DFT results

tetragonal SrMg2Sb2 (strontium magnesium antimonide) [I4/mmm] / PBEsol (remark: doubtful: the gap is so narrow that the bands may be crossed or inverted) / theoretical band-gap energy 0.11 eV